DFT results

Calculations on HfZr2Ni3Al3 in Amm2 with DFT-LDA (remark: doubtful: it includes the strain energy of another functional's geometry) yield an energy of mixing from ZrNiAl and HfNiAl in the P-62m structure of 0.269 meV/atom.